DFT results

r2SCAN meta-GGA gives Ga1 Ni2 Sb1 Ti2 (space group I-42d, tetragonal) (absolute temperature 300 K) a median mean free path of heat-carrying phonons of 74 nm, a median heat-carrier speed of 3.2 km s⁻¹ and a median lifetime of heat-carrying phonons of 20 ps.

r2SCAN meta-GGA predicts that scheelite calcium tungstate (absolute temperature 600 K) has a median mean free path of heat-carrying phonons of 4.2 nm, a median heat-carrier speed of 2.3 km s⁻¹ and a median lifetime of heat-carrying phonons of 1.9 ps.

r2SCAN+rVV10 gives Co1 Nb2 S6 (space group P-1, triclinic) (absolute temperature 600 K) a median mean free path of heat-carrying phonons of 15 nm, a median heat-carrier speed of 2.7 km s⁻¹ and a median lifetime of heat-carrying phonons of 4.7 ps.

r2SCAN+U predicts that Ba1 Cr1 O8 P2 (space group C2/m, monoclinic) (absolute temperature 600 K) has a median mean free path of heat-carrying phonons of 1.9 nm, a median heat-carrier speed of 2.7 km s⁻¹ and a median lifetime of heat-carrying phonons of 0.78 ps.